tetragonal Rh2LaSrN2 (No. 115), phosphorus at the nitrogen position, sublattice concentration 1/8 by HSE12s -> mean density of states in a window of roughly ±0.4 eV centred on EF 0.313 states/eV per atom
Ba2Au3CuAs4 (C222), Ag substituting for Au (5-fold site), 1 in 9 by r²SCAN+SOC -> mean density of states in a window of roughly ±0.4 eV centred on EF 0.355 states/eV per atom